BaSrPtZn in R3m, Ca_Sr defect, 1 out of 7 by r2SCAN => near-Fermi-level density of states (DOS, window half-width ≈ 0.4 eV) 0.697 states/eV per atom
NbWS₂Te₂, neutral Va_W defect in a sheet, periodic cell with 36 atoms by r²SCAN+SOC => near-Fermi-level density of states (DOS, window half-width ≈ 0.4 eV) 0.401 states/eV per atom
Ba₂VS₄ in I4/mmm by PBEsol => near-Fermi-level density of states (DOS, window half-width ≈ 0.4 eV) 0.408 states/eV per atom, spin polarization near EF 59.43 %, largest single-site spin moment (m_max) 0.743 μ_B
CaLaAl₂Si₂ in C2/m by HSE06 => near-Fermi-level density of states (DOS, window half-width ≈ 0.4 eV) 0.351 states/eV per atom